reaction Ti(N(CH3)2)2Cp(NH)* → Ti(N(CH3)2)2CpN* + H* on N/Ti-terminated TiN(100) / rev-vdW-DF2 (remark: this method missed its lab check) / activation barrier from the adsorbed reactant: 1.55 eV
decomposition of adsorbed Mo(HBr)(NH₂)Br₂ to adsorbed Mo(NH₂)Br₂ and HBr over the Mo/N-terminated (001) surface of β-Mo₂N / RPBE//rev-vdW-DF2 / activation barrier from the adsorbed reactant: 0.42 eV
CH₂CHCH* → CH₂CCH* + H* on Cu(111) / RPBE//rev-vdW-DF2 / activation barrier from the adsorbed reactant: 1.27 eV
the reaction (CH3)3CNH* → (CH3)3CN* + H* on Si-terminated tetragonal WSi2(112) / rev-vdW-DF2 (remark: this method missed its lab check) / activation barrier from the adsorbed reactant: 1.48 eV
reaction Al(N(CH3)2)3F* → Al(N(CH3)2)2F* + N(CH3)2* on Al-terminated γ-TiAl(110) / r2SCAN+rVV10//rev-vdW-DF2 (remark: the same calculation in rev-vdW-DF2 missed its lab check; the slab's lower magnetic state isn't used) / activation barrier from the adsorbed reactant: 0.58 eV
CH₃CH(CH₃)CH₂CH(CH₃)CH₃* → CH₃CH(CH₃)CH₂C(CH₃)CH₃* + H* on Ru(101̄1) / r2SCAN+rVV10//rev-vdW-DF2 (remark: the same calculation in rev-vdW-DF2 missed its lab check) / activation barrier from the adsorbed reactant: 0.72 eV / energy of the transition state relative to the gas-phase reactant: -0.34 eV
reaction Ni(EtCp)2* → Ni(cyclo[C(CHCH3)CHCHCHCH])(EtCp)* + H* on Ni-terminated δ-Ni2Si(100) (axes b < a < c) precovered with 22.9 Ni per nm², 1.57 nm² cell / rev-vdW-DF2 (remark: this method missed its lab check on clean surfaces' barriers) / activation barrier from the adsorbed reactant: 0.20 eV / energy of the transition state relative to the gas-phase reactant: -2.27 eV / energy of the transition state less that on the clean surface, both relative to the gas: -0.78 eV
the reaction CH3OH* → CH3O* + H* on Mo(321) / RPBE//rev-vdW-DF2 / activation barrier from the adsorbed reactant: 0.43 eV / energy of the transition state relative to the gas-phase reactant: -0.03 eV